Within HSEsol, BiSn$_{13}$PTe$_{13}$ in R3 (remark: without spin-orbit coupling) is found to have a calculated band gap of 0.3 eV.